Ca5Ag4Au (P4/mmm)
functional: DFT (r2SCAN)
resistivity times mean free path along worst axis: 10.3 ×10⁻¹⁶ Ω m²

Cu2AgZn2 (C2/m)
functional: DFT (r2SCAN)
resistivity times mean free path along worst axis: 9.79 ×10⁻¹⁶ Ω m²

Hf2Cr4Zn3C3 (C2/c)
functional: DFT (r2SCAN)
resistivity times mean free path along worst axis: 47.0 ×10⁻¹⁶ Ω m²

YRh2In5 (Immm)
functional: DFT (r2SCAN)
resistivity times mean free path along worst axis: 23.1 ×10⁻¹⁶ Ω m²

ScTa2Ru3 (P4/mmm)
functional: DFT (r2SCAN)
resistivity times mean free path along worst axis: 43.1 ×10⁻¹⁶ Ω m²
spin polarisation of current: 4 %

Nb5Ir4Zn (P4/mmm)
functional: DFT (r2SCAN)
resistivity times mean free path along worst axis: 14.9 ×10⁻¹⁶ Ω m²

La2Ir2Ga (Immm)
functional: DFT (r2SCAN)
resistivity times mean free path along worst axis: 25.8 ×10⁻¹⁶ Ω m²

Mg3AuZn8 (R3m)
functional: DFT (r2SCAN)
resistivity times mean free path along worst axis: 16.2 ×10⁻¹⁶ Ω m²

Mg6IrZn (I4/mmm)
functional: DFT (r2SCAN)
resistivity times mean free path along worst axis: 23.9 ×10⁻¹⁶ Ω m²

Nb5VW2 (I4/mmm)
functional: DFT (r2SCAN)
resistivity times mean free path along worst axis: 8.94 ×10⁻¹⁶ Ω m²

Zr3Ir2AuAl3 (P-62m)
functional: DFT (r2SCAN)
resistivity times mean free path along worst axis: 186 ×10⁻¹⁶ Ω m²

CuAg5 (P4/mmm)
functional: DFT (r2SCAN)
resistivity times mean free path along worst axis: 9.45 ×10⁻¹⁶ Ω m²

BaLa5Se8 (I-4)
functional: r²SCAN+rVV10
resistivity times mean free path along worst axis: 47.4 ×10⁻¹⁶ Ω m²

Sc2TiRu3 (P4/mmm)
functional: DFT (r2SCAN)
resistivity times mean free path along worst axis: 9.81 ×10⁻¹⁶ Ω m²

Mg3IrZn8 (R3m)
functional: DFT (r2SCAN)
resistivity times mean free path along worst axis: 26.8 ×10⁻¹⁶ Ω m²

Zr2Tc (Cmcm)
functional: DFT (r2SCAN)
resistivity times mean free path along worst axis: 21.2 ×10⁻¹⁶ Ω m²